Crystal  Symmetry  Method  Cell volume per atom [Å³ per atom]
cubic strontium aluminum oxide Sr<sub>3</sub>AlO  Pm-3m  vdW-DF3-opt2  27